DFT results

compound  system  method  remark  energy of a shear domain wall (Frenkel-Kontorova model) [eV/nm]  energy of a tensile domain wall (Frenkel-Kontorova model) [eV/nm]  width of a tensile domain wall (Frenkel-Kontorova model) [nm]
parallel bilayer InSe sliding from the AbbA BccB to the AbbA CaaC configuration  anion sites in capitals, lowest plane first, at a biaxial strain of -4%  DFT-LDA  not checked against measurements  0.628  1.108  6.65